We ran DFT (PBEsol) on an Al atom occupying a B lattice site in tetragonal Fe$_2$B (I4/mcm) (1 in 8) and found that its electronic DOS in a window of about ±0.4 eV centered on the Fermi energy is 0.871 states/eV per atom, its DOS spin polarization near E$_F$ is -9.72 % and its maximum atom-resolved spin moment is 1.826 Bohr magnetons.